Within rVV10+SOC, rhombohedral Pd$_{8}$Zr$_{3}$La$_{3}$ (R3) (remark: doubtful: it includes the strain energy of another functional's geometry) is found to have an enthalpy of formation of -0.7 eV atom⁻¹.
Within GGA-PBEsol, orthorhombic GaSrF$_{5}$ (Immm) is found to have an enthalpy of formation of -3.2 eV atom⁻¹.
rhombohedral AuSbO$_{2}$ (R-3m) was studied in HSE, where its enthalpy of formation equals -0.5 eV atom⁻¹.
Within PET-MAD-S 1.6 (machine-learned potential), InGeP (P63mc) is found to have an enthalpy of formation of 0.0 eV atom⁻¹.
Within PET-OMat-S (machine-learned potential), BaLa2Se3 (P-3m1) is found to have an enthalpy of formation of -2.0 eV atom⁻¹.
Within PET-OMat-S (machine-learned potential), tetragonal In$_{2}$ZnSe$_{4}$ (P-42m) is found to have an enthalpy of formation of -0.6 eV atom⁻¹.
Within rMS-RPBEl, trigonal Pt$_{2}$VTi$_{3}$Si$_{3}$ (P3m1) (remark: doubtful: it includes the strain energy of another functional's geometry) is found to have an enthalpy of formation of -0.2 eV atom⁻¹.
monoclinic Al$_{4}$Pt$_{2}$Ni (C2/m) was studied in r²SCAN (remark: doubtful: it includes the strain energy of another functional's geometry), where its enthalpy of formation equals -0.7 eV atom⁻¹.
orthorhombic ZrAg$_{2}$Cs$_{2}$Se$_{4}$ (C222) was studied in TPSS (remark: doubtful: it includes the strain energy of another functional's geometry), where its enthalpy of formation equals -1.0 eV atom⁻¹.
orthorhombic NiPt$_{6}$Co$_{4}$Fe (Pmm2) was studied in vdW-DF2 (remark: doubtful: it includes the strain energy of another functional's geometry), where its enthalpy of formation equals 0.1 eV atom⁻¹.
orthorhombic SnFe$_{3}$Y$_{3}$ (Cmcm) was studied in HSE (remark: doubtful: it includes the strain energy of another functional's geometry), where its enthalpy of formation equals 0.1 eV atom⁻¹.
rhombohedral Bi$_{4}$ZnMgSe$_{8}$ (R3m) was studied in r2SCAN+D3(BJ) (remark: doubtful: it includes the strain energy of another functional's geometry), where its enthalpy of formation equals -0.5 eV atom⁻¹.
Within r2SCAN+D3(BJ), trigonal Pt$_{4}$ZrS$_{4}$Se$_{6}$ (P3m1) is found to have an enthalpy of formation of -0.7 eV atom⁻¹.
Zr2W3Cr (R-3m) was studied in DFT-LDA (remark: doubtful: it includes the strain energy of another functional's geometry), where its enthalpy of formation equals -0.1 eV atom⁻¹.
hexagonal Hf$_{6}$GeAs$_{2}$ (P-62m) (P-62m configuration, 42% heteroatomic pairs) was studied in r²SCAN, where its enthalpy of formation equals -0.8 eV atom⁻¹.
Ti4IrNiAl6 (Imm2) was studied in r²SCAN, where its enthalpy of formation equals -0.6 eV atom⁻¹.